## Si3C2Ge (P21), P substituting for Ge, 1 in 4
r²SCAN results
mean density of states in a window of roughly ±0.4 eV centred on E<sub>F</sub>: 0.171 states/eV per atom